Within harmonic phonons in HSE06 (as a correction to r2SCAN's), monoclinic CdSnAsP (space group No. 9) (element: Sn) is found to have a HSE06 rms displacement of Sn along one axis at 0 K of 0.0386 angstrom and a HSE06 rms displacement of Sn along one axis at 298 K of 0.098 angstrom.